CsSi3As3 (Pbam, orthorhombic) was studied in r²SCAN+rVV10, where its electron effective mass equals 0.39 m₀.

Within r²SCAN+rVV10, ScSBr (Pmmn, orthorhombic) is found to have an electron effective mass of 1.80 m₀.